DFT results

compound & system & functional & remark & core-level Ir 4f7/2 binding energy (from the Fermi level, calibrated to one measured line) [eV] & core-level Ir 4f7/2 binding-energy shift (relative to the substrate's own line) [eV] \\
\hline
pristine iridium (111) substrate & surface Ir atom (bonded to 9 Ir, and to Cl and W of the adsorbate; 0.1 Å above the adsorbate-free surface's top heavy atom) beside intact adsorbed WOCl4, surface coverage 0.98 nm⁻² & PBEsol ΔSCF on r2SCAN+rVV10 geometries & its lab check passed, but had no case like this; partly dissociated, with a bond stretched by over 18%; at best metastable, as a reacted form is lower & 60.59 & -0.21 \\